According to DFT (r2SCAN), a missing O atom near the SiO₂-on-4H-SiC interface on the polar faces (model 3) (4H-SiC(0001̄)/a-SiO₂, C face, interface 2, 3.1 Å into a-SiO₂, site coordinated by 2 Si) (remark: one site in one model; shallow levels aren't counted) has a most stable charge state from the VBM to the CBM of 4H-SiC of 0.00 e.